Computed values

With DFT (r2SCAN), we obtain for MoCoNi2 (Cmcm) (remark: metallic, and in good metals electrons carry most of the heat) a bulk/shear modulus ratio of 2.41, a longitudinal sound velocity vL of 6.06 km/s, a shear sound velocity of 3.13 km/s, a mean sound velocity vm of 3.51 km/s, a characteristic Debye temperature Θ of 461 K and a minimal lattice thermal conductivity (k_min) of 1.3 W/(m·K).
Calculations on Ba3SrNi (Pm-3m) with DFT (r2SCAN) (remark: metallic, and in good metals electrons carry most of the heat) yield a bulk/shear modulus ratio of 1.62, a longitudinal sound velocity vL of 2.67 km/s, a shear sound velocity of 1.55 km/s, a mean sound velocity vm of 1.72 km/s, a characteristic Debye temperature Θ of 139 K and a minimal lattice thermal conductivity (k_min) of 0.24 W/(m·K).